According to PBEsol, mixed 1/2⟨111⟩ dislocation (character angle 71°) with an O interstitial in tungsten (W) (Im-3m) (Burgers vector 1/2⟨111⟩, line along ⟨111⟩, glide plane (110), one defect per 8.2 Å of line) (remark: the same calculation in r2SCAN missed its lab check) has an Eb to the dislocation, positive if attractive of 2.78 eV. At the RPBE on PBEsol geometries level, Nb_Ru at a basal <a>-type edge dislocation in ruthenium metal (Ru) (P6_3/mmc) (Burgers vector 1/3⟨11-20⟩, line along ⟨1-100⟩, glide plane (0001), one defect per 9.3 Å of line) (remark: the same calculation in r2SCAN missed its lab check in other metals) shows an Eb to the dislocation, positive if attractive of 1.09 eV. At the r2SCAN level, substitutional Ti on the Ga site at a pure-screw threading dislocation (b = c) in gallium(III) nitride (GaN) (P6_3mc) (Burgers vector [0001], line along [0001], lowest core structure found, one defect per 10.4 Å of line) (remark: this method missed its lab check in Si) shows an Eb to the dislocation (Eb > 0 attractive), EF − E_VBM = 1.02 eV of 0.95 eV and an Eb to the dislocation (Eb > 0 attractive), EF − E_VBM = 2.25 eV of 1.01 eV. At the r2SCAN on PBEsol geometries level, substitutional Cr (Mo site) at the 1/2⟨111⟩ dislocation of screw character in molybdenum (Mo) (Im-3m) (Burgers vector 1/2⟨111⟩, line along ⟨111⟩, one defect per 8.1 Å of line) (remark: this method missed its lab check in other metals) shows an Eb to the dislocation, positive if attractive of 0.14 eV. According to r2SCAN, interstitial Fe at the 30° Shockley partial in Si (Fd-3m) (Burgers vector 1/6⟨112⟩, line along ⟨110⟩, glide plane (111), core structure: glide set, with its core atoms paired along the line, one defect per 15.4 Å of line) (remark: this method missed its lab check; for the charge and state that HSE06 prefers) has a binding energy to the dislocation in charge state +1 (positive = attractive) of 0.14 eV and a binding energy to the dislocation in charge state 0 (positive = attractive) of 0.27 eV. According to HSE06 on r2SCAN geometries, Al_Ge at the 90° Shockley partial in germanium (Ge) (Fd-3m) (Burgers vector 1/6⟨112⟩, line along ⟨110⟩, glide plane (111), core structure: glide set, with the double-period reconstruction, one defect per 16.1 Å of line) (remark: the same calculation in r2SCAN missed its lab check in Si; an electronic state is unsure) has an Eb to the dislocation (Eb > 0 attractive), EF − E_VBM = 0.04 eV of 0.34 eV and an Eb to the dislocation (Eb > 0 attractive), EF − E_VBM = 0.61 eV of 0.34 eV. According to r2SCAN on PBEsol geometries, Hf on Al's site at the 1/2⟨110⟩ edge dislocation in Al (Fm-3m) (Burgers vector 1/2⟨110⟩, line along ⟨112⟩, glide plane (111), one defect per 9.8 Å of line) (remark: this method missed its lab check) has an Eb to the dislocation, positive if attractive of 0.30 eV. According to dielectric-dependent r2SCAN hybrid on r2SCAN geometries, interstitial H at the Si core of the basal 90° Shockley partial in SiC (P63mc) (4H polytype, Burgers vector 1/3⟨1-100⟩, line along ⟨11-20⟩, glide plane (0001), core structure: glide set, with the single-period reconstruction, one defect per 12.3 Å of line) (remark: the same calculation in r2SCAN missed its lab check in Si; the clean core has a lower form, which was corrected for) has a binding energy to the dislocation in charge state +1 (positive = attractive) of 1.54 eV. According to r2SCAN, Ga-on-As substitution in the Ga core of the 90° partial dislocation (Shockley type) in gallium(III) arsenide (GaAs) (F-43m) (Burgers vector 1/6⟨112⟩, line along ⟨110⟩, glide plane (111), core structure: glide set, with the double-period reconstruction, one defect per 16.0 Å of line) (remark: this method missed its lab check in Si) has an Eb to the dislocation (Eb > 0 attractive), EF − E_VBM = 0.21 eV of 1.63 eV and an Eb to the dislocation (Eb > 0 attractive), EF − E_VBM = 0.82 eV of 0.54 eV. At the r2SCAN on RPBE geometries level, Y solute substituting for Ni at the edge dislocation with Burgers vector 1/2⟨110⟩ in nickel (Ni) (Fm-3m) (Burgers vector 1/2⟨110⟩, line along ⟨112⟩, glide plane (111), one defect per 8.7 Å of line) (remark: this method missed its lab check) shows an Eb to the dislocation, positive if attractive of 1.81 eV. According to RPBE on PBEsol geometries, interstitial O at the 1/2⟨111⟩ edge dislocation in Ta (Im-3m) (Burgers vector 1/2⟨111⟩, line along ⟨112⟩, glide plane (110), one defect per 8.0 Å of line) (remark: the same calculation in r2SCAN missed its lab check; may be wrong, to judge by measurements) has an Eb to the dislocation, positive if attractive of 0.24 eV. At the PBEsol level, Cr on Rh's site at the 1/2⟨110⟩ edge dislocation in Rh (Fm-3m) (Burgers vector 1/2⟨110⟩, line along ⟨112⟩, glide plane (111), one defect per 9.3 Å of line) (remark: the same calculation in r2SCAN missed its lab check in other metals) shows an Eb to the dislocation, positive if attractive of 0.19 eV.